Computed values

When the etch step *Ni + *Cl → NiCl(g) (the Ni is an adatom, and takes Cl from the terrace) on Ni(111) with 1.2 Cl per nm² on its terrace (0.83 nm² cell) is calculated with RPBE//r2SCAN+rVV10 (remark: not checked against measurements; a higher saddle may lie on the way; the open-shell product is less sure), the highest overall barrier between any state and a later state, with the desorption step counted is 2.33 eV.
When Si diffusion into the Al-terminated θ-CuAl2(001) surface (1.4 Si atoms/nm², from its most stable site on the surface to that 2.15 to 5 Å deep) is calculated with r2SCAN+rVV10 on rescaled rev-vdW-DF2 geometries (remark: not checked against measurements; the saddle leads to a state with a displaced host atom), the overall energy barrier without zero-point correction is 2.23 eV.
We ran ωB97M-V//r2SCAN+rVV10 on the reaction O-Ti(OtBu)3* + H2O → O-Ti(OH)(OtBu)2* + tBuOH (co-reactant's ligand exchange; following O-H* + Ti(OtBu)4 → O-Ti(OtBu)3* + tBuOH; the grafted Ti is bonded to one O and one OH of the surface) on hydroxylated TiO2 (anatase) (001), 4.7 terminal OH/nm^2 (1.28 nm² cell) (remark: r2SCAN+rVV10 missed its lab check on barriers; the path ends above the lowest product, and the step's own rise may be far lower) and found that its energetic span δE, max(E_j − E_i) with state j after state i, desorption included is 1.07 eV.
We ran HSE06-D3(BJ)//r2SCAN+rVV10 on the ligand transfer F* + AlCl(CH3)2 → CH3* + AlFCl(CH3), which hands CH3 to a top Al atom (originally bonded to 3 O and 3 F; already with 1 CH3 in place of as many F) on fluorinated α-Al2O3(0001) with 15.3×10¹⁴ F/cm² (1.37 nm² cell) (remark: r2SCAN+rVV10 missed its lab check on barriers; a lower path may exist; a surface atom is also pulled from its site; other bonds change too; the product has a lower form) and found that its highest overall barrier between any state and a later state, with the desorption step counted is 2.39 eV.